At the DFT-PBEsol level, a (110)-cut slab of RhNiCuGa (~8 Å thick, outermost Cu replaced by Mn) (remark: doubtful) shows a density of states within about 0.2 eV of the Fermi energy of 0.544 states/eV per atom and a spin polarization near the Fermi level of -16.20 %.